Calculated properties

We ran r2SCAN+rVV10 on SiMe3(OEt) adsorbed on Mo(110), with half a layer of O in threefold hollows (2×1) (adsorbed as the whole molecule, 0.89 per square nanometre) (remark: at best metastable, as a reacted form is lower in r2SCAN+rVV10) and found that its surface preparation energy (distortion to the adsorption geometry) is 0.04 eV, its E_def(adsorbate) is 0.17 eV, its E_int between the deformed adsorbate and surface is -1.12 eV and its nonlocal correlation contribution to the adsorption energy (dispersion) is -0.63 eV.

When trimethyl(pyrrolidino)silane adsorbed on bare W(110) (adsorbed as the whole molecule, 0.88 per square nanometre) is calculated with r2SCAN+rVV10, the surface preparation energy (distortion to the adsorption geometry) is 0.15 eV, the E_def(adsorbate) is 0.44 eV, the E_int between the deformed adsorbate and surface is -1.97 eV and the nonlocal correlation contribution to the adsorption energy (dispersion) is -0.86 eV.

We ran r2SCAN+rVV10 on COS adsorbate on a clean TiO2(101) substrate (anatase phase) (adsorbed as the whole molecule, 0.86 per square nanometre) and found that its surface preparation energy (distortion to the adsorption geometry) is 0.05 eV, its E_def(adsorbate) is 0.01 eV, its E_int between the deformed adsorbate and surface is -0.56 eV, its nonlocal correlation contribution to the adsorption energy (dispersion) is -0.19 eV, its change in zero-point energy upon adsorption is 0.02 eV and its highest-frequency harmonic mode of the adsorbate is 2085 cm-1.

When MoCl5 adsorbed on the hydroxylated monoclinic ZrO2 (-111) surface (4.5 bridging OH/nm²) (adsorbed as the whole molecule, 0.75 per square nanometre) is calculated with r2SCAN+rVV10 (remark: a bond of the surface opens), the surface preparation energy (distortion to the adsorption geometry) is 3.33 eV, the E_def(adsorbate) is 1.60 eV, the E_int between the deformed adsorbate and surface is -8.21 eV, the nonlocal correlation contribution to the adsorption energy (dispersion) is -0.65 eV, the change in zero-point energy upon adsorption is 0.03 eV and the highest-frequency harmonic mode of the adsorbate is 400 cm-1.

When Ti(OtBu)4 adsorbed on bare C54-TiSi2(001) (coverage 0.64 per nm², intact) is calculated with r2SCAN+rVV10 (remark: partly dissociated, with a bond stretched by over 18%; the thin slab distorts; the surface is metastable, as it has a lower form), the surface preparation energy (distortion to the adsorption geometry) is 0.77 eV, the E_def(adsorbate) is 4.63 eV, the E_int between the deformed adsorbate and surface is -8.47 eV and the nonlocal correlation contribution to the adsorption energy (dispersion) is -1.48 eV.

We ran r2SCAN+rVV10 on SiMe3(NMe2) adsorbed on hydroxylated monoclinic HfO2(-111), with 2.3 terminal OH and 2.3 bridging OH per nm² (adsorbed as the whole molecule, 0.76 per square nanometre) and found that its surface preparation energy (distortion to the adsorption geometry) is 0.36 eV, its E_def(adsorbate) is 0.42 eV, its E_int between the deformed adsorbate and surface is -2.03 eV and its nonlocal correlation contribution to the adsorption energy (dispersion) is -0.62 eV.

We ran r2SCAN+rVV10 on imidazole adsorbed on bare RuO2(110) (adsorbed as the whole molecule, 0.85 per square nanometre) (remark: the slab's magnetism is unchecked; the slab's magnetism is probably much exaggerated) and found that its surface preparation energy (distortion to the adsorption geometry) is 0.12 eV, its E_def(adsorbate) is 0.06 eV, its E_int between the deformed adsorbate and surface is -2.40 eV and its nonlocal correlation contribution to the adsorption energy (dispersion) is -0.37 eV.

When N2 on clean AlN(10-10) (adsorbed as the whole molecule, 1.08 per square nanometre) is calculated with r2SCAN+rVV10, the surface preparation energy (distortion to the adsorption geometry) is 0.03 eV, the E_def(adsorbate) is 0.00 eV, the E_int between the deformed adsorbate and surface is -0.51 eV, the nonlocal correlation contribution to the adsorption energy (dispersion) is -0.11 eV, the change in zero-point energy upon adsorption is 0.05 eV and the highest-frequency harmonic mode of the adsorbate is 2396 cm-1.

When the CH3F adsorption complex on clean Co(0001) (adsorbed as the whole molecule, 1.19 per square nanometre) is calculated with r2SCAN+rVV10, the surface preparation energy (distortion to the adsorption geometry) is 0.02 eV, the E_def(adsorbate) is 0.01 eV, the E_int between the deformed adsorbate and surface is -0.36 eV, the nonlocal correlation contribution to the adsorption energy (dispersion) is -0.17 eV, the change in zero-point energy upon adsorption is 0.02 eV and the highest-frequency harmonic mode of the adsorbate is 3139 cm-1.

When Al(tBu)3 adsorbed on α-cristobalite SiO2(101) with 4.9 single silanols per nm² (coverage 0.61 per nm², intact) is calculated with r2SCAN+rVV10, the surface preparation energy (distortion to the adsorption geometry) is 0.22 eV, the E_def(adsorbate) is 0.26 eV, the E_int between the deformed adsorbate and surface is -2.04 eV and the nonlocal correlation contribution to the adsorption energy (dispersion) is -0.63 eV.

When NH3 on the fully Si–H terminated Si(111) surface (adsorbed as the whole molecule, 0.87 per square nanometre) is calculated with r2SCAN+rVV10, the surface preparation energy (distortion to the adsorption geometry) is 0.04 eV, the E_def(adsorbate) is 0.00 eV, the E_int between the deformed adsorbate and surface is -0.17 eV, the nonlocal correlation contribution to the adsorption energy (dispersion) is -0.10 eV, the change in zero-point energy upon adsorption is 0.05 eV and the highest-frequency harmonic mode of the adsorbate is 3580 cm-1.

When ZrCl4 on an a-Si3N4 slab with 4.3 NH2 and 4.3 NH per nm² (adsorbed as the whole molecule, 0.86 per square nanometre) is calculated with r2SCAN+rVV10 (remark: one small patch, and a learned potential made the glass; the surface is metastable, as it has a lower form), the surface preparation energy (distortion to the adsorption geometry) is 0.80 eV, the E_def(adsorbate) is 2.13 eV, the E_int between the deformed adsorbate and surface is -5.01 eV, the nonlocal correlation contribution to the adsorption energy (dispersion) is -0.54 eV, the change in zero-point energy upon adsorption is 0.02 eV and the highest-frequency harmonic mode of the adsorbate is 382 cm-1.

When AlEt3 adsorbed on hydroxylated rutile SnO2(110), with 4.7 terminal OH and 4.7 bridging OH per nm² (adsorbed as the whole molecule, 0.78 per square nanometre) is calculated with r2SCAN+rVV10 (remark: the gap nearly closes, so it's sensitive to the cell and method; at best metastable, as a reacted form is lower in r2SCAN+rVV10), the surface preparation energy (distortion to the adsorption geometry) is 0.44 eV, the E_def(adsorbate) is 0.44 eV, the E_int between the deformed adsorbate and surface is -2.38 eV and the nonlocal correlation contribution to the adsorption energy (dispersion) is -0.51 eV.

When H adsorption on bare α-MoO3(010) (coverage of 0.77 nm⁻²) is calculated with r2SCAN+rVV10, the surface preparation energy (distortion to the adsorption geometry) is 1.59 eV, the E_int between the deformed adsorbate and surface is -4.59 eV, the nonlocal correlation contribution to the adsorption energy (dispersion) is -0.03 eV, the change in zero-point energy upon adsorption is 0.31 eV and the highest-frequency harmonic mode of the adsorbate is 3569 cm-1.

We ran r2SCAN+rVV10 on HF on clean NiO(100) (adsorbed as the whole molecule, 0.73 per square nanometre) (remark: no Hubbard U; at best metastable, as a reacted form is lower in r2SCAN+rVV10) and found that its surface preparation energy (distortion to the adsorption geometry) is 0.16 eV, its E_def(adsorbate) is 0.53 eV, its E_int between the deformed adsorbate and surface is -1.41 eV, its nonlocal correlation contribution to the adsorption energy (dispersion) is -0.09 eV, its change in zero-point energy upon adsorption is 0.02 eV and its highest-frequency harmonic mode of the adsorbate is 1638 cm-1.

We ran r2SCAN+rVV10 on SiMe3(NHSiMe3) adsorbed on bare cubic TaN(100), distorted (adsorbed as the whole molecule, 0.65 per square nanometre) (remark: the thin slab distorts; the surface is metastable, as it has a lower form; at best metastable, as a reacted form is lower in r2SCAN+rVV10) and found that its surface preparation energy (distortion to the adsorption geometry) is 0.29 eV, its E_def(adsorbate) is 0.64 eV, its E_int between the deformed adsorbate and surface is -2.13 eV and its nonlocal correlation contribution to the adsorption energy (dispersion) is -0.92 eV.

We ran r2SCAN+rVV10 on the MoCl5 adsorption complex on clean Rh(111) (adsorbed as the whole molecule, 1.01 per square nanometre) (remark: the clean slab may have lower forms) and found that its surface preparation energy (distortion to the adsorption geometry) is 0.30 eV, its E_def(adsorbate) is 2.47 eV, its E_int between the deformed adsorbate and surface is -7.85 eV, its nonlocal correlation contribution to the adsorption energy (dispersion) is -0.97 eV, its change in zero-point energy upon adsorption is 0.01 eV and its highest-frequency harmonic mode of the adsorbate is 357 cm-1.

We ran r2SCAN+rVV10 on the AlCl3 adsorption complex on clean Ti(0001) (adsorbed as the whole molecule, 0.84 per square nanometre) (remark: may include a change of the slab's magnetic state; the slab's magnetism is unchecked; the slab's magnetism is probably much exaggerated; at best metastable, as a reacted form is lower in r2SCAN+rVV10) and found that its surface preparation energy (distortion to the adsorption geometry) is 1.59 eV, its E_def(adsorbate) is 2.35 eV, its E_int between the deformed adsorbate and surface is -7.11 eV, its nonlocal correlation contribution to the adsorption energy (dispersion) is -0.40 eV, its change in zero-point energy upon adsorption is 0.00 eV and its highest-frequency harmonic mode of the adsorbate is 408 cm-1.

When InMe2Cl adsorbed on hydroxylated α-Al2O3(0001), with 15.3 bridging OH per nm² (adsorbed as the whole molecule, 0.73 per square nanometre) is calculated with r2SCAN+rVV10, the surface preparation energy (distortion to the adsorption geometry) is 0.59 eV, the E_def(adsorbate) is 0.63 eV, the E_int between the deformed adsorbate and surface is -2.92 eV and the nonlocal correlation contribution to the adsorption energy (dispersion) is -0.44 eV.

When 1,2,4-triazole adsorbed on bare Cu2O(111) (adsorbed as the whole molecule, 0.81 per square nanometre) is calculated with r2SCAN+rVV10, the surface preparation energy (distortion to the adsorption geometry) is 0.45 eV, the E_def(adsorbate) is 0.10 eV, the E_int between the deformed adsorbate and surface is -2.49 eV and the nonlocal correlation contribution to the adsorption energy (dispersion) is -0.26 eV.

We ran r2SCAN+rVV10 on tBuOH adsorbed on Si0.5Ge0.5(100)-(2×1), with one H on each dimer atom (coverage 0.82 per nm², intact) (remark: one random arrangement of the alloy; at best metastable, as a reacted form is lower in r2SCAN+rVV10) and found that its surface preparation energy (distortion to the adsorption geometry) is 0.01 eV, its E_def(adsorbate) is 0.00 eV, its E_int between the deformed adsorbate and surface is -0.36 eV and its nonlocal correlation contribution to the adsorption energy (dispersion) is -0.24 eV.

When ZnMe2 adsorbed on a free monolayer of MoS2 (adsorbed as the whole molecule, 0.72 per square nanometre) is calculated with r2SCAN+rVV10, the surface preparation energy (distortion to the adsorption geometry) is 0.00 eV, the E_def(adsorbate) is 0.01 eV, the E_int between the deformed adsorbate and surface is -0.36 eV and the nonlocal correlation contribution to the adsorption energy (dispersion) is -0.24 eV.

We ran r2SCAN+rVV10 on AlMe3 adsorbed on fluorinated MgO(111), with 13.1 bridging F per nm² (adsorbed as the whole molecule, 1.09 per square nanometre) and found that its surface preparation energy (distortion to the adsorption geometry) is 0.04 eV, its E_def(adsorbate) is 0.06 eV, its E_int between the deformed adsorbate and surface is -0.56 eV and its nonlocal correlation contribution to the adsorption energy (dispersion) is -0.29 eV.

We ran r2SCAN+rVV10 on CH3CH2SH on pristine GaAs(110) (adsorbed as the whole molecule, 0.74 per square nanometre) and found that its surface preparation energy (distortion to the adsorption geometry) is 0.17 eV, its E_def(adsorbate) is 0.04 eV, its E_int between the deformed adsorbate and surface is -1.26 eV and its nonlocal correlation contribution to the adsorption energy (dispersion) is -0.26 eV.